Computed values

CoFeHf2Ni2Zr2 in Amm2, periodic 1/1 multilayer | r2SCAN meta-GGA | mean distance from Fe to its 9 nearest neighbours: 2.665 Å